When a single Al adatom at a B step (with a triangular microfacet) of Ir(111) is calculated with transition-state theory on r2SCAN+rVV10 (remark: this method missed its lab check on barriers; the program warned about an electronic state), the periphery-diffusion hopping rate per path along the foot of the step at 25 °C is 3.4e+07 s⁻¹, the periphery-diffusion hopping rate per path along the foot of the step at 100 °C is 3.3e+08 s⁻¹, the periphery-diffusion hopping rate per path along the foot of the step at 250 °C is 4.4e+09 s⁻¹ and the periphery-diffusion hopping rate per path along the foot of the step at 400 °C is 1.8e+10 s⁻¹.